Calculated properties

SrAg2PbGe (space group Imm2); optB88-vdW; calculated bandgap energy: 0.00 eV